Calculated properties

When a surface Al atom (bonded to 3 N, and to P of the adsorbate; level with the adsorbate-free surface's top heavy atom) beside intact adsorbed PH3 on bare AlN(101̄0) surface (coverage 1.08 per nm²) is calculated with r2SCAN on r2SCAN+rVV10 geometries, the ground-state partial charge on Al from Bader analysis is 2.36 e and the Bader charge of Al with the core hole (hole charge included) is 2.52 e.
When a surface Al atom (bonded to 3 O, and to Cl of the adsorbate; 0.4 Å above the adsorbate-free surface's top heavy atom; one of 3 alike) beside reacted NbCl5 (split into Cl4Nb (on Al and O) and Cl (on Al)) on clean (0001)-oriented α-Al₂O₃ surface (coverage 0.73 per nm²) is calculated with r2SCAN on r2SCAN+rVV10 geometries (remark: other products may be lower), the ground-state partial charge on Al from Bader analysis is 2.46 e, the Bader charge of Al with the core hole (hole charge included) is 2.88 e and the full span of initial-state Al 2p3/2 XPS shifts within the set of like atoms (highest − lowest) is 0.21 eV.